| formula | space group | system | theory | remark | result | observed |
|---|---|---|---|---|---|---|
| NaLiNb2S4 | P-3m1 | - | HSE06 | - | calculated electronic band gap 1.1 eV | - |
| Sn5SSe3Te | I4mm, tetragonal | under an applied pressure of 0.5 GPa | GAM | - | volume per atom 32 Å³/atom | - |
| NaZnF3 | R3c, rhombohedral | - | PET-MAD-S 1.6 (machine-learned potential) | - | C44 33.87 GPa; νH 0.329; vL (polycrystal) 5.455 km/s; aggregate shear-wave velocity VS 2.756 km/s; Debye temperature derived from elastic moduli 402.7 K | - |
| TiNi2Si6 | P-3m1, trigonal | -3% biaxial strain in (0001), no Poisson relaxation | r²SCAN | - | ⟨dNN⟩ 2.305 angstrom; shortest Ti–neighbor distance in the first coordination shell 2.543 angstrom; longest Ti bond length in the first coordination shell 2.719 angstrom | - |
| Pd5Si2 | C2/c | - | PBEsol | - | volume per atom 14 Å³/atom | - |
| NiTi | P-3, trigonal | [0001], [1-100] shear strain component = +3.38% | PBEsol | - | density of states N(E) averaged over approximately EF ± 0.4 eV 1.189 states/eV per atom; energy relative to the unstrained structure 1.901 meV atom⁻¹; shear stress component 1.389 GPa | - |
| CePt4In | F-43m | +2% biaxial strain in the (001) plane, other dimensions held | r²SCAN | - | energy relative to the unstrained structure 16.81 meV atom⁻¹; mean in-plane stress σ∥ (positive = tensile) 6.867 GPa | - |
| MgTi2O4 | Cmcm, orthorhombic | - | GFN1-xTB (tight binding) | - | density of states N(E) averaged over approximately EF ± 0.4 eV 0.971 states/eV per atom | - |
| SnSi2C2 | R3m, rhombohedral | - | r²SCAN+rVV10 | - | calculated electronic band gap 0.0 eV | - |
| IrAl2 | Fm-3m, cubic | +2% [111] uniaxial strain | HSE06 | - | density of states N(E) averaged over approximately EF ± 0.2 eV 0.355 states/eV per atom; mean carrier speed at the Fermi energy 10.11 10⁵ m/s | - |
| MgZnO2 | P3m1 | - | HSE06@PBE | - | calculated electronic band gap 3.6 eV | Mg0.5Zn0.5O (alloy): band gap = 4.5 eV (film, metastable solid solution) |
| SrAuO2 | C2/m, monoclinic | -1.5% strain along [010], no Poisson relaxation | r²SCAN | - | energy relative to the unstrained structure 2.299 meV atom⁻¹; longitudinal stress in uniaxial tension (+) or compression (−) -2.847 GPa | - |
| Cu2CdSiSe4 | I-42m | - | optB86b-vdW+U | - | electron effective mass m* 0.08 mₑ | - |
| ScMn2 | Fd-3m | - | HSE06 | doubtful: the cell isn't fully relaxed | calculated electronic band gap 0.0 eV | - |
| RhPd4Zn5 | P4/mmm, tetragonal | +3% [001] uniaxial strain | MACE-MPA-0 (machine-learned potential) | - | energy relative to the unstrained structure 0.961 meV atom⁻¹; longitudinal stress in uniaxial tension (+) or compression (−) 0.619 GPa | - |
| AuSn4InSb4 | P2, monoclinic | - | optB88-vdW | - | density of states N(E) averaged over approximately EF ± 0.2 eV 0.498 states/eV per atom | - |
| AsOF | Cc, monoclinic | under an applied pressure of 4 GPa | HSE06+D3 | - | a-axis length 4.354 angstrom; b-axis length 8.848 angstrom; unit-cell edge length c 4.428 angstrom; ρ 4.289 g/cc; ⟨dNN⟩ 1.775 angstrom; shortest F–neighbor distance in the first coordination shell 1.791 angstrom | - |
| MgAlSc8Cd2Zn4 | P2/m, monoclinic | - | r²SCAN | - | density of states N(E) averaged over approximately EF ± 0.4 eV 0.733 states/eV per atom | - |
| Zr2Mn3Ga | R-3m, rhombohedral | under an applied pressure of 5 GPa | optB88-vdW | - | density of states N(E) averaged over approximately EF ± 0.2 eV 1.072 states/eV per atom | - |
| MnFe4Co15 | P4/mmm, tetragonal | - | r²SCAN | - | density of states N(E) averaged over approximately EF ± 0.4 eV 0.732 states/eV per atom; degree of spin polarisation around EF -63.63 %; largest local magnetic moment (spin contribution) 3.463 μ_B | - |
| YNi4Ga2Al | R-3m, rhombohedral | - | SevenNet-0 (machine-learned potential) | - | Hill shear modulus 26.38 GPa; aggregate Young's modulus Y (VRH) 73.50 GPa; C11 180.7 GPa; C12 111.8 GPa; C13 83.59 GPa; C33 134.9 GPa | - |
| ZrNi2Sb | P63/mmc, hexagonal | - | PET-OMat-S (machine-learned potential) | - | Hill shear modulus 60.87 GPa; aggregate Young's modulus Y (VRH) 160.2 GPa; C11 231.0 GPa; C12 134.4 GPa; C13 96.05 GPa; C33 203.1 GPa | - |
| Cu2ZnZrSe4 | Aem2, orthorhombic | - | r²SCAN | - | ρ 5.366 g/cc; ⟨dNN⟩ 2.415 angstrom; a-axis length 7.950 angstrom; b-axis length 8.156 angstrom; unit-cell edge length c 11.45 angstrom | - |
| cubic perovskite PbZrO3 | - | - | PBEsol | doubtful | hole conductivity effective mass (directional harmonic mean) 0.454 mₑ | - |